Calculated properties

Formula; Symmetry; Method; Result
Sr-Au-Al compound Sr3Au3Al2; Cmcm; DFT-r2SCAN; "elastic constant (C11) 88.7 GPa; elastic constant (C12) 40.1 GPa; elastic constant (C13) 20.6 GPa; elastic constant (C22) 52.4 GPa; elastic constant (C23) 31.4 GPa; elastic constant (C33) 72.9 GPa"
MgMn6Si6; P6/mmm; DFT-r2SCAN; "largest spin moment within a sphere 2.26 μB; best other order less best altermagnet -154 meV per magnetic atom"
C24H32CuN4O6; P-1; r2SCAN+rVV10; "electron mass (at 8° from [1−1−1]) 30 m_e; electron mass (at 2° from [1−11]) 33 m_e"
C12H24Ca2CoN6O24; P-1; r2SCAN+U+rVV10; "elastic constant (C24) -1.7 GPa; elastic constant (C25) -1.6 GPa; elastic constant (C26) -3.1 GPa; elastic constant (C34) -11.0 GPa; elastic constant (C35) -5.1 GPa; elastic constant (C36) 5.2 GPa"